Relaxed structures from a DFT study of interstitial H near the interface of Al2O3 on Ge(001)

They can include metastable forms and reference structures, such as a clean host or a free molecule. Learned potentials proposed many of the starting structures, and made any amorphous part.

A periodic cell (Al104Ge192H9O180, charge +1), relaxed in HSE06:
485
Lattice="11.3521 11.3521 0 -11.3521 11.3521 0 0.9681 0.4424 29.8057" pbc="T T T"
O -2.804 8.725 0.057
O 8.543 8.739 0.077
Ge -6.34 10.557 0.433
Ge 5.021 10.564 0.439
Ge -9.295 13.314 0.514
Ge 2.06 13.303 0.524
Ge -6.967 15.587 0.478
Ge 4.387 15.586 0.488
Ge -0.755 4.878 0.737
Ge -3.888 12.773 0.673
Ge 7.473 12.786 0.665
Ge -0.75 16.235 0.748
Ge 1.076 6.553 0.787
Ge -3.878 7.446 0.811
Ge 1.083 17.908 0.817
Ge -3.877 18.805 0.832
Ge -1.472 9.699 0.858
Ge -1.464 21.066 0.863
Ge 0.31 3.047 1.932
Ge 3.077 5.761 1.946
Ge -8.011 11.656 1.893
Ge 3.345 11.653 1.9
Ge -5.379 14.293 1.915
Ge 5.98 14.295 1.919
Ge 0.31 14.395 1.935
Ge -5.506 8.8 1.981
Ge 5.848 8.81 1.994
Ge 3.081 17.105 1.966
Ge -2.502 5.854 2.099
Ge 0.253 8.48 2.067
Ge -2.499 17.207 2.11
Ge 0.253 19.841 2.077
Ge -2.569 11.424 2.17
Ge 8.784 11.435 2.17
Ge -9.593 10.13 3.231
Ge 1.757 10.124 3.227
Ge -6.875 7.266 3.337
Ge 4.47 7.268 3.331
Ge -1.061 1.563 3.385
Ge -4.013 4.416 3.369
Ge -1.064 12.908 3.385
Ge -4.018 15.766 3.367
Ge 1.767 4.331 3.464
Ge -4.009 10.019 3.535
Ge 7.347 10.031 3.541
Ge -6.724 12.954 3.49
Ge 4.632 12.956 3.493
Ge 1.765 15.675 3.475
Ge -1.162 7.241 3.614
Ge -1.162 18.599 3.623
Ge -2.547 2.986 4.783
Ge -5.41 5.863 4.788
Ge 5.935 5.864 4.783
Ge -8.262 8.693 4.775
Ge 3.087 8.691 4.772
Ge -10.987 11.498 4.788
Ge 0.365 11.491 4.785
Ge -2.551 14.334 4.78
Ge 0.317 5.762 4.874
Ge -5.37 11.498 4.908
Ge 5.983 11.503 4.915
Ge -8.187 14.316 4.904
Ge 3.169 14.311 4.912
Ge 0.317 17.115 4.88
Ge -2.576 8.663 4.97
Ge -2.578 20.022 4.975
Ge 1.7 7.254 6.244
Ge -6.828 10.07 6.248
Ge 4.521 10.067 6.244
Ge 1.705 18.607 6.249
Ge -1.133 4.373 6.256
Ge -3.999 7.215 6.307
Ge -1.096 10.113 6.257
Ge -9.614 12.892 6.287
Ge -3.932 12.927 6.273
Ge 1.739 12.883 6.287
Ge 7.423 12.931 6.277
Ge -1.139 15.722 6.254
Ge -6.79 15.791 6.259
Ge 4.568 15.788 6.263
Ge -4.008 18.57 6.302
Ge -1.097 21.472 6.261
Ge 0.285 2.971 7.68
Ge -2.539 5.795 7.686
Ge 3.133 5.843 7.675
Ge -5.411 8.667 7.687
Ge 0.278 8.655 7.681
Ge 5.933 8.667 7.688
Ge -8.207 11.475 7.703
Ge -2.511 11.517 7.698
Ge 3.144 11.465 7.704
Ge 8.84 11.521 7.705
Ge 0.284 14.317 7.674
Ge -5.374 14.354 7.676
Ge 5.984 14.355 7.684
Ge -2.55 17.148 7.679
Ge 3.141 17.194 7.679
Ge 0.28 20.015 7.679
Ge -1.11 1.58 9.132
Ge -3.937 4.388 9.113
Ge 1.706 4.412 9.095
Ge -1.138 7.23 9.121
Ge -6.808 7.254 9.108
Ge 4.529 7.256 9.107
Ge -3.961 10.082 9.095
Ge 1.7 10.063 9.092
Ge 7.38 10.085 9.096
Ge -6.789 12.919 9.108
Ge -1.112 12.927 9.127
Ge 4.565 12.911 9.104
Ge -3.95 15.742 9.105
Ge 1.707 15.756 9.087
Ge -1.147 18.587 9.104
Ge 1.705 21.423 9.09
Ge 3.094 2.957 10.526
Ge 5.978 5.834 10.477
Ge 3.088 8.649 10.518
Ge -2.566 8.653 10.543
Ge 8.778 8.654 10.534
Ge -5.344 11.524 10.542
Ge 0.317 11.499 10.508
Ge 11.676 11.508 10.509
Ge -2.547 14.331 10.54
Ge 3.096 14.296 10.518
Ge 0.3 17.182 10.529
Ge 6.001 17.191 10.482
Ge 3.101 20.007 10.506
Ge 0.304 5.825 10.558
Ge 6.001 11.523 10.555
Ge 8.811 14.327 10.556
Ge 4.551 4.415 11.846
Ge 4.567 15.753 11.819
Ge -6.834 10.088 11.875
Ge -1.127 10.122 11.894
Ge 4.493 10.094 11.885
Ge 10.224 10.122 11.877
Ge -1.098 15.726 11.938
Ge 1.69 1.539 12.014
Ge -1.088 4.357 11.967
Ge -3.986 7.221 11.983
Ge 7.342 7.222 11.962
Ge 1.694 7.282 12.005
Ge -3.917 12.921 12.01
Ge 1.683 12.88 12.008
Ge 7.438 12.913 12.024
Ge 1.696 18.629 11.967
Ge 3.178 17.138 13.249
Ge 3.165 5.788 13.307
Ge -5.481 8.68 13.317
Ge 5.854 8.678 13.308
Ge -5.415 14.403 13.309
Ge 5.939 14.406 13.31
Ge -2.517 17.15 13.332
Ge 0.267 20.129 13.342
Ge -2.491 5.792 13.364
Ge 0.257 8.78 13.384
Ge -8.205 11.441 13.395
Ge 3.114 11.428 13.424
Ge -2.409 11.525 13.419
Ge 8.949 11.504 13.427
Ge 0.204 14.253 13.441
Ge 0.21 2.882 13.484
Ge -3.997 10.108 14.616
Ge 7.336 10.094 14.605
Ge 1.795 15.689 14.636
Ge 1.779 4.334 14.697
Ge -6.701 12.859 14.722
Ge 4.633 12.864 14.711
Ge -1.168 18.692 14.691
Ge 4.502 7.217 14.794
Ge -1.134 7.317 14.751
Ge -3.888 15.677 14.772
Ge 7.469 15.673 14.784
Ge 4.478 18.558 14.751
Ge 1.654 21.491 14.896
Ge 1.616 10.144 14.976
Ge -1.255 13.041 15.106
Ge 10.12 12.974 15.151
Ge 0.41 17.263 15.827
Ge 0.407 5.876 15.958
Ge 6.284 6.045 16.017
Ge -5.09 6.052 15.987
Ge 8.533 8.585 16.048
Ge 6.414 11.842 15.965
Ge -4.914 11.857 15.991
Ge -2.803 8.588 16.055
Ge -8.227 14.163 16.114
Ge 3.098 14.168 16.096
Ge 2.735 8.28 16.196
Ge 2.788 19.711 16.153
Ge 7.897 13.801 16.373
Ge -3.466 13.854 16.413
Ge 0.573 0.396 16.54
Ge 0.517 11.885 16.541
O -3.924 7.263 16.674
O -3.815 18.533 16.698
O 1.507 18.419 16.825
H -0.426 5.16 17.023
O 1.569 6.96 16.974
H -0.306 16.578 17.009
O 1.794 1.85 17.059
O 1.755 13.286 17.07
H 5.899 11.487 17.346
O -2.281 9.5 17.42
O 9.073 9.528 17.388
H -5.445 11.486 17.362
O 6.348 14.479 17.374
O -4.967 14.55 17.406
O -7.769 9.134 17.464
O 3.568 14.896 17.648
O 3.606 3.54 17.652
O 5.755 5.883 17.739
O 3.285 8.992 17.705
O 5.771 17.186 17.714
O 6.278 9.089 17.946
O 8.64 13.595 18.049
O 0.173 11.247 18.112
O -2.669 13.703 18.077
O 0.378 22.302 18.059
O -4.894 9.153 18.22
Al -6.166 15.613 18.416
Al 5.234 15.565 18.392
Al 1.732 2.963 18.55
Al -4.786 7.336 18.529
Al 6.623 7.405 18.479
H 1.876 8.896 18.505
Al 1.838 14.491 18.571
Al 1.004 18.093 18.581
O 1.453 4.819 18.698
Al 4.715 9.135 18.666
Al -6.588 9.179 18.698
Al 1.115 6.758 18.825
O 1.677 16.424 18.812
O 1.007 8.617 18.88
O -0.021 2.84 18.971
Al -3.093 9.363 18.995
Al 8.522 9.387 19.042
Al 6.997 13.718 18.96
Al -4.336 13.804 19.006
O 0.054 14.401 18.984
O 5.733 12.576 19.19
O -5.59 12.653 19.222
O 1.307 19.646 19.201
O -0.596 17.55 19.329
O -0.562 6.233 19.38
O -3.249 7.551 19.372
Al 0.063 10.062 19.405
O -3.216 19.001 19.39
Al 0.417 21.114 19.373
Al 9.785 13.468 19.526
Al -1.498 13.569 19.528
O -6.319 7.672 19.568
O 5.129 7.72 19.64
O 6.578 15.253 19.738
O -4.863 15.33 19.76
O 4.355 16.117 19.826
Al -0.192 4.473 19.903
O 4.241 4.861 19.857
O -1.394 9.178 19.887
O 4.437 10.35 19.934
O -6.907 10.4 19.933
O -1.212 20.49 19.851
O 7.685 10.589 20.029
O -3.684 10.677 20.046
Al -0.144 15.917 20.026
O 2.484 2.901 20.168
Al 2.533 4.816 20.16
Al -5.358 11.32 20.217
Al 6.016 11.26 20.193
O 2.485 14.348 20.227
O 2.224 6.682 20.284
Al -1.639 7.42 20.319
O 8.042 13.172 20.34
Al 2.7 16.263 20.331
Al -1.527 18.761 20.343
O -3.257 13.271 20.365
O -1.091 11.989 20.539
O -1.666 3.703 20.571
O 10.202 11.977 20.578
O 1.328 10.702 20.7
O -1.581 15.084 20.677
O 1.365 22.045 20.688
Al -8.255 10.472 21.103
Al 3.077 10.468 21.096
Al -5.851 15.829 21.134
Al 5.603 15.763 21.135
O 2.944 17.91 21.081
O 0.984 4.766 21.252
O 1.057 16.302 21.283
Al 4.501 18.839 21.257
Al 4.895 7.782 21.357
Al 8.487 11.644 21.38
Al -2.871 11.671 21.368
Al 11.592 11.763 21.644
Al -2.936 14.497 21.63
Al 8.353 14.459 21.553
O 5.592 6.166 21.748
Al 1.204 6.482 21.74
O -0.284 7.376 21.714
Al 0.252 11.814 21.69
O 5.613 17.463 21.7
O -0.174 18.721 21.726
O -2.646 6.953 21.797
O -2.539 18.263 21.81
Al 2.699 2.364 21.856
Al 2.732 13.74 21.878
Al 1.398 17.944 21.93
O 3.577 8.935 21.992
O -7.851 8.978 22.006
O -5.078 11.546 21.989
O 6.284 11.492 21.966
O -7.896 11.996 22.02
O 3.452 11.977 22.015
O -5.133 8.502 22.111
O 6.381 8.461 22.144
O 4.558 14.62 22.059
O -6.795 14.655 22.067
O 0.955 1.858 22.309
Al 7.141 6.83 22.313
Al -4.33 6.962 22.288
O 0.971 13.254 22.335
O 7.236 15.56 22.318
O -4.043 15.66 22.345
O -2.518 13.03 22.573
O 8.78 13.035 22.556
O -2.872 10.334 22.676
O 8.508 10.324 22.698
Al -1.404 7.09 23.046
Al 4.927 11.933 23.042
Al -4.599 9.844 23.118
Al -6.44 11.949 23.062
Al -1.288 18.433 23.069
Al 6.807 9.846 23.169
O -0.08 10.886 23.166
O -0.066 22.212 23.153
O 1.8 6.515 23.335
O 2.571 3.208 23.484
O 2.59 14.584 23.509
O 1.704 18.037 23.591
Al 3.848 9.05 23.79
Al -7.494 9.052 23.762
O 5.125 10.341 23.823
Al -7.066 14.791 23.816
Al 4.312 14.786 23.814
O -3.956 6.429 23.946
O -6.239 10.367 23.85
Al 0.889 2.668 24.027
Al -1.6 10.236 23.956
Al 9.788 10.237 23.988
O -3.938 17.771 23.995
Al 0.911 14.042 24.069
Al -4.233 15.91 24.125
Al 7.114 15.922 24.082
O -0.943 5.782 24.171
O -1.37 8.448 24.157
O -0.962 17.12 24.246
O -1.356 19.787 24.183
O 4.845 13.148 24.3
O -6.513 13.169 24.315
Al -2.468 13.176 24.295
Al 8.868 13.189 24.269
O -1.047 2.882 24.396
O 4.444 7.578 24.379
O -1.041 14.235 24.429
O 4.434 18.933 24.387
O -3.969 14.101 24.546
O 7.371 14.107 24.547
O -6.045 16.106 24.525
O 5.307 16.11 24.518
Al 0.836 5.909 24.584
O -8.756 10.008 24.64
O 2.592 10.015 24.629
Al 1.044 10.911 24.577
Al 1.058 22.254 24.561
Al 0.782 17.263 24.742
O -4.221 9.092 24.833
O 7.14 9.103 24.864
O 1.318 1.223 25.045
O -2.312 11.546 24.978
O 9.035 11.565 24.975
O 0.869 4.241 25.134
O 1.326 12.578 25.061
O 0.884 15.579 25.194
Al -1.384 4.4 25.347
Al 4.917 6.324 25.44
Al -3.713 7.443 25.376
Al 7.657 7.456 25.403
Al -1.408 15.73 25.401
Al 4.897 17.676 25.44
O -3.17 4.7 25.629
O -0.13 10.039 25.575
O -0.143 21.409 25.57
O -3.187 16.03 25.684
Al -0.622 8.228 25.899
Al -0.629 19.598 25.948
O 0.74 6.998 25.986
Al -6.163 12.795 26.057
Al 5.193 12.808 26.051
O 0.673 18.33 26.146
O -4.757 11.702 26.17
O 6.592 11.712 26.168
Al -4.924 9.95 26.273
Al 6.436 9.964 26.307
Al -4.029 14.551 26.319
Al 7.324 14.587 26.298
O -2.29 7.6 26.387
Al -8.105 10.143 26.366
Al 3.25 10.154 26.373
O -2.296 18.98 26.431
O -5.012 6.862 26.469
O 6.345 6.872 26.478
O -7.63 11.93 26.459
O 3.729 11.933 26.458
O 2.76 3.108 26.651
O 3.768 5.874 26.705
Al -2.937 11.636 26.711
Al 8.412 11.671 26.711
O 2.762 14.446 26.687
O 3.764 17.222 26.721
Al -9.229 12.798 26.751
Al 2.128 12.789 26.774
O -5.658 14.287 26.819
O 5.689 14.311 26.8
Al 0.905 3.845 26.914
O 2.765 8.509 26.944
O -6.473 9.597 26.943
O 4.88 9.599 26.945
O -2.801 13.458 26.85
O 8.532 13.489 26.865
O -0.899 4.059 27.01
Al 0.911 15.181 26.972
O 2.758 19.859 26.97
O -0.897 15.391 27.053
Al 2.146 6.84 27.222
O -9.663 10.973 27.212
O 1.697 10.962 27.214
O -3.417 9.925 27.304
O 7.934 9.96 27.331
Al 2.147 18.188 27.278
Al -0.08 10.53 27.43
Al -0.086 21.924 27.431
O 0.582 2.178 27.461
O 0.584 13.505 27.487
Al 3.422 4.367 27.62
O -0.619 8.852 27.626
O -1.358 11.704 27.568
O 9.991 11.744 27.563
Al 3.443 15.709 27.636
Al 10.142 13.633 27.74
O -0.632 20.26 27.651
O 1.745 5.111 27.821
Al -1.206 13.597 27.754
Al -2.352 8.626 27.924
O 1.765 16.444 27.874
Al 8.995 8.664 27.963
Al -4.963 6.82 28.28
Al 6.397 6.819 28.289
Al 3.874 8.601 28.425
Al 3.882 19.968 28.433
O 2.538 7.319 28.944
O -3.347 7.444 28.891
H -5.803 10.508 28.883
H 5.548 10.507 28.896
O -5.115 16.543 28.885
O 6.215 16.545 28.881
O -3.354 18.818 28.912
Al -9.22 11.046 28.981
Al 2.131 11.03 28.988
O -8.769 12.723 28.985
O 2.587 12.705 28.998
O 2.559 18.675 28.979
O -6.095 7.804 29.059
O 5.243 7.787 29.057
H -0.366 5.027 29.171
H -0.37 16.389 29.185
O 0.421 10.753 29.284
O 0.42 22.14 29.293
O 3.936 3.783 29.359
O -8.054 9.933 29.437
O 3.299 9.916 29.433
O -1.781 13.93 29.396
O 9.577 13.955 29.391
O 3.95 15.116 29.376
O -4.059 12.097 29.688
O 7.295 12.109 29.688

A periodic cell (Al104Ge192H9O180, charge -1), relaxed in HSE06:
485
Lattice="11.3521 11.3521 0 -11.3521 11.3521 0 0.9681 0.4424 29.8057" pbc="T T T"
O -2.819 8.744 0.071
O 8.532 8.742 0.071
Ge -6.343 10.566 0.429
Ge 5.007 10.565 0.435
Ge -9.298 13.309 0.52
Ge 2.053 13.311 0.522
Ge -6.969 15.59 0.483
Ge 4.383 15.591 0.484
Ge -0.758 4.887 0.743
Ge -3.89 12.784 0.673
Ge 7.461 12.783 0.676
Ge -0.76 16.239 0.74
Ge 1.075 6.56 0.814
Ge -3.884 7.455 0.819
Ge 7.465 7.455 0.82
Ge 1.074 17.912 0.809
Ge -1.477 9.713 0.862
Ge -1.477 21.064 0.86
Ge 0.305 3.048 1.928
Ge -8.013 11.66 1.893
Ge 3.336 11.659 1.898
Ge -5.382 14.3 1.917
Ge 5.97 14.3 1.92
Ge 0.301 14.4 1.927
Ge 3.075 5.758 1.959
Ge -5.512 8.81 1.979
Ge 5.837 8.808 1.984
Ge 3.073 17.112 1.958
Ge -2.507 5.862 2.102
Ge 0.244 8.492 2.074
Ge -2.512 17.211 2.098
Ge 0.244 19.842 2.073
Ge -2.576 11.433 2.172
Ge 8.777 11.432 2.173
Ge -9.6 10.138 3.221
Ge 1.75 10.134 3.23
Ge -6.882 7.275 3.328
Ge 4.466 7.272 3.335
Ge -1.068 1.567 3.382
Ge -4.02 4.424 3.366
Ge -1.069 12.917 3.383
Ge -4.024 15.775 3.365
Ge 1.758 4.329 3.468
Ge -4.016 10.028 3.535
Ge 7.335 10.027 3.535
Ge -6.73 12.962 3.488
Ge 4.622 12.96 3.491
Ge 1.755 15.68 3.466
Ge -1.171 7.249 3.618
Ge -1.176 18.599 3.613
Ge -2.552 2.995 4.776
Ge -5.417 5.875 4.781
Ge 5.932 5.87 4.785
Ge -8.265 8.707 4.759
Ge 3.081 8.698 4.772
Ge -10.99 11.504 4.781
Ge 0.358 11.501 4.786
Ge -2.557 14.344 4.774
Ge 0.311 5.769 4.873
Ge -5.377 11.507 4.903
Ge 5.975 11.504 4.908
Ge -8.191 14.32 4.907
Ge 3.157 14.317 4.906
Ge 0.301 17.116 4.866
Ge -2.585 8.673 4.971
Ge -2.587 20.021 4.969
Ge 1.694 7.262 6.243
Ge -6.835 10.081 6.243
Ge 4.515 10.074 6.245
Ge 4.557 15.8 6.248
Ge 1.692 18.621 6.209
Ge -1.102 21.476 6.246
Ge -1.14 4.38 6.254
Ge 4.556 4.447 6.26
Ge -4.009 7.225 6.304
Ge -1.103 10.123 6.258
Ge -9.619 12.896 6.287
Ge -3.94 12.937 6.263
Ge 1.731 12.892 6.288
Ge 7.416 12.938 6.261
Ge -1.148 15.728 6.253
Ge -4.013 18.576 6.305
Ge 3.117 17.217 7.64
Ge 0.282 2.98 7.678
Ge -2.545 5.807 7.682
Ge 3.129 5.855 7.675
Ge -5.418 8.682 7.684
Ge 0.274 8.666 7.68
Ge 5.928 8.674 7.69
Ge -8.209 11.484 7.704
Ge -2.524 11.531 7.689
Ge 3.136 11.474 7.704
Ge 8.836 11.528 7.683
Ge 0.272 14.324 7.676
Ge -5.377 14.359 7.671
Ge 5.976 14.364 7.662
Ge -2.557 17.152 7.682
Ge 0.282 20.016 7.653
Ge -1.119 1.582 9.114
Ge -3.949 4.394 9.094
Ge 1.701 4.424 9.094
Ge -1.143 7.241 9.118
Ge 4.522 7.267 9.111
Ge -3.966 10.099 9.094
Ge 1.698 10.069 9.095
Ge 7.384 10.101 9.082
Ge -6.792 12.934 9.111
Ge -1.129 12.931 9.127
Ge 4.565 12.926 9.089
Ge -3.961 15.744 9.109
Ge 1.697 15.789 9.06
Ge -1.134 18.594 9.085
Ge 4.508 18.62 9.075
Ge 1.696 21.423 9.073
Ge 5.954 17.197 10.428
Ge 3.103 2.984 10.53
Ge 5.966 5.836 10.477
Ge -2.561 8.677 10.539
Ge 3.091 8.665 10.529
Ge 8.802 8.668 10.498
Ge -5.349 11.537 10.547
Ge 0.3 11.502 10.503
Ge 6.003 11.537 10.537
Ge 11.669 11.507 10.487
Ge -2.556 14.336 10.547
Ge 3.091 14.339 10.472
Ge 8.802 14.331 10.534
Ge 0.291 17.187 10.532
Ge 3.087 20.016 10.501
Ge 0.305 5.843 10.557
Ge 4.563 15.761 11.808
Ge -1.104 4.364 11.939
Ge 4.526 4.459 11.885
Ge -4.048 7.241 11.9
Ge 7.377 7.236 11.901
Ge -6.851 10.102 11.873
Ge -1.097 10.104 11.929
Ge 4.514 10.117 11.88
Ge 10.221 10.137 11.873
Ge 1.673 12.94 11.934
Ge 1.688 1.539 11.975
Ge 1.696 7.288 12.015
Ge -3.924 12.93 12.027
Ge 7.434 12.928 12.015
Ge -1.106 15.728 11.951
Ge 1.686 18.639 11.972
Ge -2.59 5.805 13.247
Ge 5.895 8.642 13.244
Ge 3.17 17.137 13.244
Ge -5.495 8.682 13.3
Ge 3.075 11.505 13.324
Ge -5.424 14.428 13.316
Ge 5.938 14.422 13.314
Ge -2.54 17.154 13.323
Ge 0.228 2.882 13.433
Ge 3.165 5.852 13.375
Ge 0.296 8.767 13.44
Ge -8.221 11.459 13.392
Ge -2.409 11.518 13.421
Ge 8.949 11.524 13.428
Ge 0.196 14.24 13.444
Ge 0.258 20.144 13.351
Ge -1.236 7.27 14.621
Ge -4.015 10.109 14.608
Ge 7.331 10.091 14.564
Ge 1.792 15.682 14.634
Ge 1.726 4.358 14.672
Ge -6.727 12.891 14.724
Ge 4.619 12.86 14.674
Ge 4.476 18.554 14.746
Ge -1.185 18.693 14.682
Ge 4.444 7.411 14.809
Ge -3.93 15.723 14.797
Ge 7.484 15.683 14.767
Ge 1.794 10.137 14.93
Ge 1.642 21.517 14.913
Ge -1.225 12.981 15.139
Ge 10.134 13.012 15.122
Ge 0.081 5.686 15.84
Ge 0.406 17.268 15.813
Ge 6.379 11.815 15.947
Ge -5.085 6.047 15.986
Ge 6.211 6.139 15.963
Ge -2.805 8.566 16.01
Ge 8.526 8.606 16.038
Ge 3.9 9.524 16.04
Ge -4.924 11.878 15.964
Ge 3.061 2.833 16.099
Ge 3.105 14.157 16.092
Ge 2.785 19.715 16.144
Ge -3.418 13.847 16.366
Ge 7.909 13.794 16.372
Ge 0.622 11.779 16.491
Ge 0.564 0.446 16.566
H -0.799 4.74 16.696
O -3.929 7.264 16.683
O 7.46 7.26 16.687
O 1.502 18.423 16.815
O 0.903 6.856 16.853
H -0.309 16.586 16.998
O 1.765 1.898 17.1
O 1.771 13.274 17.069
H -5.434 11.496 17.341
O -2.253 9.462 17.378
O 9.072 9.516 17.394
H 5.93 11.523 17.369
O -4.978 14.491 17.388
O 6.382 14.482 17.384
O -7.754 9.108 17.463
O 3.585 14.894 17.643
O 3.562 3.549 17.655
O 5.776 5.857 17.711
O 3.451 9.059 17.744
O 5.784 17.183 17.717
O 0.366 11.02 18.039
O -2.646 13.681 18.05
O 8.704 13.657 18.06
O 0.354 22.34 18.077
O 6.46 9.142 18.232
O -4.866 9.157 18.231
H 2.12 8.603 18.443
Al -6.104 15.584 18.387
Al 5.252 15.561 18.394
Al 0.849 6.644 18.53
Al -4.753 7.336 18.531
Al 6.612 7.333 18.538
Al 1.842 3.109 18.585
Al 1.848 14.485 18.557
Al 0.986 18.1 18.571
Al -6.567 9.167 18.688
Al 4.807 9.154 18.81
O 1.683 16.431 18.8
O 1.632 5.04 18.86
O 0.064 3.006 19.021
O 1.309 8.35 19.002
Al -3.021 9.344 18.965
Al 8.353 9.358 19.003
Al 7.053 13.745 18.974
Al -4.303 13.751 18.969
O 0.066 14.397 18.973
O -5.544 12.591 19.22
O 5.789 12.604 19.222
O 1.259 19.663 19.186
Al 0.298 9.858 19.341
O -0.6 17.545 19.326
O -0.632 6.165 19.416
O -3.22 7.559 19.403
O -3.204 18.916 19.391
Al 0.345 21.122 19.371
Al 9.857 13.544 19.54
Al -1.482 13.564 19.515
O 5.102 7.645 19.645
O -6.294 7.663 19.566
O -4.753 15.284 19.741
O 6.602 15.278 19.74
O 4.363 4.772 19.833
O -1.242 9.104 19.806
O 4.367 16.114 19.827
O -1.284 20.5 19.837
O -6.886 10.377 19.932
O 4.492 10.389 20.021
Al -0.144 15.916 20.013
Al -0.133 4.52 20.074
O -3.611 10.626 20.054
O 7.713 10.633 20.077
O 2.504 2.987 20.237
Al -5.303 11.256 20.212
O 2.494 14.348 20.218
Al 2.704 4.901 20.337
Al -1.599 7.406 20.347
Al 6.048 11.3 20.252
O -3.225 13.218 20.334
Al 2.706 16.264 20.316
Al -1.564 18.771 20.324
O 8.105 13.212 20.352
O -1.064 12.014 20.535
O 10.265 12.026 20.57
O -1.588 3.704 20.696
O 1.368 10.658 20.678
O -1.579 15.075 20.663
O 1.368 22.033 20.693
O 2.929 6.572 21.074
Al -8.246 10.459 21.087
Al 3.109 10.47 21.136
Al -5.735 15.76 21.137
Al 5.618 15.764 21.134
O 2.949 17.911 21.073
Al 4.519 18.827 21.249
O 1.07 4.915 21.332
Al 4.523 7.462 21.31
Al -2.79 11.652 21.343
O 1.063 16.296 21.27
Al 8.563 11.645 21.363
Al 8.393 14.448 21.606
Al -2.941 14.46 21.586
O 5.637 6.091 21.749
O -0.164 7.361 21.73
Al 0.281 11.779 21.652
Al 11.631 11.773 21.653
O 5.65 17.466 21.697
O -0.192 18.703 21.718
O -2.573 6.968 21.841
O -2.583 18.316 21.818
Al 2.735 2.369 21.881
Al 2.729 13.742 21.871
Al 1.389 17.94 21.915
Al 1.396 6.558 21.962
O -7.829 8.971 22.002
O 3.496 8.967 22.032
O -5.071 11.493 21.989
O 6.273 11.517 22.026
O -7.891 11.984 22.016
O 3.443 11.998 22.046
O -5.093 8.497 22.112
O 6.236 8.486 22.143
O -6.779 14.629 22.067
O 4.564 14.638 22.067
O 0.981 1.87 22.332
Al -4.284 6.961 22.291
Al 7.069 6.956 22.292
O 0.977 13.231 22.32
O -4.075 15.553 22.332
O 7.258 15.554 22.337
O -2.516 13.014 22.558
O 8.811 13.008 22.579
O -2.832 10.325 22.673
O 8.505 10.317 22.686
Al -1.298 7.091 23.064
Al -4.576 9.854 23.103
Al 6.764 9.853 23.12
Al -6.431 11.931 23.054
Al 4.909 11.94 23.083
Al -1.32 18.437 23.053
O -0.058 10.872 23.152
O -0.069 22.222 23.157
O 2.589 3.223 23.508
O 2.577 14.592 23.498
O 1.732 6.666 23.613
O 1.711 18.028 23.576
Al 3.859 9.048 23.783
Al -7.485 9.051 23.757
Al -7.042 14.785 23.814
Al 4.297 14.797 23.814
O -6.228 10.359 23.862
O 5.11 10.361 23.878
O -3.966 6.42 23.957
Al -1.576 10.237 23.967
Al 9.771 10.232 23.97
Al 0.903 14.032 24.05
O -3.952 17.773 23.959
Al 0.907 2.672 24.052
Al -4.234 15.919 24.089
Al 7.109 15.919 24.096
O -0.963 5.772 24.237
O -1.334 8.445 24.178
O -0.971 17.122 24.229
O -1.344 19.79 24.176
O -6.511 13.154 24.309
Al -2.475 13.174 24.272
O 4.826 13.17 24.326
Al 8.87 13.171 24.291
O -1.052 2.876 24.423
O 4.433 7.572 24.394
O -1.046 14.23 24.418
O 4.434 18.933 24.392
O -3.971 14.094 24.547
O -6.041 16.1 24.53
O 5.302 16.108 24.53
O -8.754 10.007 24.635
Al 1.056 10.905 24.569
O 7.373 14.099 24.558
Al 1.055 22.25 24.563
Al 0.776 5.904 24.745
O 2.593 10.009 24.65
Al 0.773 17.264 24.72
O -4.207 9.099 24.831
O 7.135 9.1 24.843
O 9.035 11.547 24.988
O -2.313 11.554 24.979
O 1.321 1.217 25.058
O 1.325 12.577 25.055
O 0.873 4.218 25.184
O 0.872 15.58 25.179
Al -1.415 4.376 25.386
Al 4.903 6.316 25.443
Al -3.712 7.449 25.374
Al 7.639 7.45 25.376
Al -1.414 15.732 25.381
Al 4.9 17.678 25.442
O -0.134 10.058 25.58
O -0.132 21.402 25.579
O -3.192 4.69 25.662
O -3.192 16.037 25.658
Al -0.635 8.246 25.938
Al -0.636 19.594 25.934
O 0.667 6.975 26.146
Al -6.17 12.797 26.051
Al 5.18 12.807 26.066
O 0.67 18.327 26.131
O -4.764 11.71 26.163
O 6.583 11.714 26.174
Al -4.929 9.957 26.259
Al 6.42 9.96 26.272
Al -4.042 14.563 26.301
Al 7.312 14.569 26.311
O -2.307 7.624 26.405
Al -8.104 10.138 26.36
Al 3.244 10.143 26.374
O -2.308 18.975 26.408
O -5.013 6.869 26.471
O 6.339 6.864 26.472
O -7.631 11.924 26.462
O 3.721 11.928 26.473
O 2.754 3.088 26.681
O 3.764 5.865 26.723
Al -2.949 11.657 26.71
Al 8.402 11.653 26.717
O 2.757 14.446 26.676
O 3.764 17.221 26.722
Al -9.232 12.782 26.765
Al 2.12 12.789 26.766
O -5.674 14.296 26.808
O 5.681 14.304 26.824
O -6.472 9.594 26.941
O -2.827 13.476 26.875
O 8.529 13.474 26.871
Al 0.905 3.823 26.96
O -0.905 4.041 27.043
O 2.757 8.502 26.967
O 4.876 9.595 26.951
Al 0.903 15.183 26.954
O -0.906 15.396 27.039
O 2.759 19.854 26.961
O -9.661 10.961 27.218
O 1.689 10.966 27.221
Al 2.143 6.832 27.273
O -3.435 9.948 27.311
O 7.915 9.947 27.32
Al 2.141 18.185 27.266
Al -0.091 10.562 27.432
Al -0.089 21.909 27.43
O 0.575 2.152 27.484
O 0.575 13.511 27.48
Al 3.436 4.351 27.63
O -0.647 8.898 27.646
O -1.372 11.728 27.571
O 9.98 11.723 27.576
Al 3.435 15.707 27.63
O -0.646 20.245 27.645
Al -1.219 13.615 27.753
Al 10.134 13.61 27.755
O 1.758 5.087 27.863
Al -2.374 8.654 27.936
Al 8.979 8.652 27.939
O 1.757 16.442 27.861
Al -4.962 6.822 28.279
Al 6.389 6.82 28.28
Al 3.878 8.61 28.432
Al 3.878 19.962 28.427
O -3.356 7.46 28.899
H -5.808 10.518 28.88
H 5.541 10.517 28.886
O -5.128 16.545 28.883
O 6.226 16.548 28.886
O -3.357 18.81 28.9
O 2.549 7.319 28.974
Al -9.222 11.033 28.986
Al 2.128 11.037 28.989
O -8.768 12.709 28.996
O 2.581 12.713 28.997
O 2.546 18.673 28.969
O -6.105 7.794 29.06
O 5.248 7.794 29.061
H -0.371 5.047 29.176
H -0.373 16.397 29.173
O 0.415 10.778 29.293
O 0.417 22.125 29.291
O 3.946 3.769 29.369
O -8.054 9.921 29.44
O 3.294 9.923 29.44
O -1.777 13.946 29.403
O 9.57 13.944 29.402
O 3.944 15.124 29.37
O -4.063 12.11 29.687
O 7.286 12.108 29.692
